{"formula": "the reaction CH* → C* + H* on Al/Sc-terminated Al3Sc(111)", "xc": "harmonic transition-state theory on optB88-vdW//rev-vdW-DF2", "remark": "the same calculation in rev-vdW-DF2 missed its lab check on barriers; an adsorbed atom has sunk below the surface", "log10 of the reverse rate constant in s⁻¹ at 300 °C, per site at unit coverages": -2.4}
{"formula": "(010) YF₃", "case": "reaction Y* + 3 F* + 3 Ga(NMe2)3(g) → Y vacancy + Y(NMe2)3(g) + 3 GaF(NMe2)2(g) at a top Y atom (originally bonded to 8 F), lateral cell area of 1.66 nm²", "xc": "RPBE//r2SCAN+rVV10", "remark": "r2SCAN+rVV10 missed its lab check on which materials etch", "overall reaction energy per removed atom [eV]": 5.36}
{"formula": "4-layer stack of InSe in AbbA BccB CaaC BccB stacking", "case": "registry given bottom first, anions in caps", "xc": "rev-vdW-DF2", "remark": "not checked against measurements", "V_2 − V_1 (mean electrostatic potential at each layer's atoms, layers numbered from the bottom) [mV]": 11.4, "V_3 − V_2 (mean electrostatic potential at each layer's atoms, layers numbered from the bottom) [mV]": -9.3, "V_4 − V_3 (mean electrostatic potential at each layer's atoms, layers numbered from the bottom) [mV]": -8.8}
{"formula": "beta-Si₃N₄", "case": "interstitial N (Nᵢ), charge 0, spin 1/2, about Cs symmetry, nucleus: N with 3 Si at 1.71 to 1.74 Å, 2.73 Å from the atom with the most spin, mean of 2 alike", "xc": "DD-PBE0 on HSE06 geometries", "¹⁴N Fermi contact hyperfine constant [MHz]": 5.20, "axial part b of the ¹⁴N hyperfine interaction (A∥ = a_iso + 2b) [MHz]": 0.76, "e²Qq/h (¹⁴N) [MHz]": -2.17, "local spin population from Voronoi analysis [electrons]": 0.013}